crystal & system & functional & remark & mean nearest-neighbour distance of vanadium [Å] & d_min(V–NN) [Å] & maximum nearest-neighbor (NN) distance d_max of V [Å] & displacement Δr of V relative to the host lattice site [Å] & magnetic moment per dopant atom [μ_B] & mean NN distance d_NN of the replaced atom (undoped host) [Å] \\
\hline
monoclinic Ga₂O₃ (β phase, C2/m) with a substitutional V density of 6.3×10²⁰/cm³ (1.67% of the Ga lattice sites) & periodic array of neutral dopants, site beside 6 O, at the undoped r2SCAN lattice, site symmetry m & r2SCAN meta-GGA & not checked against measurements & 2.022 & 1.943 & 2.091 & 0.02 & 2 & 1.998 \\